Computed values

## Mg3NbCo8 (P3m1), neutral Mg vacancy (next to 12 Co, 1 Mg and 3 Nb), 36-atom cell
GGA-PBEsol results
density of states within about 0.4 eV of the Fermi energy: 1.185 states/eV per atom
near-E$_F$ spin polarization: -41.02 %
maximum local spin moment: 1.332 μ_B

## Nb6 Pt1 W1(100) surface (#139), 4.6 Å thick film
r²SCAN results
density of states within about 0.2 eV of the Fermi energy: 1.108 states/eV per atom

## BaCaGa (P4/nmm), neutral O interstitial, 24-atom cell, from the pure elements
r²SCAN results
formation energy E$_f$: -5.22 eV

## As1 Mg2 Sb1 Se6 (#146)
PET-OMAD-S+D3(BJ) (machine-learned potential) results
polycrystalline shear modulus in the Voigt-Reuss-Hill approximation: 22.17 GPa
polycrystalline Young's modulus (Hill): 54.82 GPa
highest Γ-point phonon frequency of the simulation cell: 299.0 cm⁻¹
energy of mixing ΔE$_{mix}$ (reference states: MgSbSe$_3$ and MgAsSe$_3$, both in space group R-3): 0.828 meV per atom
Poisson's ratio (Hill): 0.237